First-principles data

1. SrSn3Ti4O12 (Amm2, No. 38), -0.5% uniaxial strain along [010]: DFT (r2SCAN) (remark: doubtful) mean electron mass 1.32 m_e
2. Sn2Hg2S3Te (R3m, No. 160): DFT (r2SCAN) mean electron mass 0.13 m_e
3. InGa3P2As2 (P3m1, No. 156): DFT-PBEsol mean electron mass 0.06 m_e
4. PbHg3Te4 (R3m, No. 160): DFT (r2SCAN) (remark: doubtful: the gap is so narrow that the bands may be inverted) mean electron mass 0.07 m_e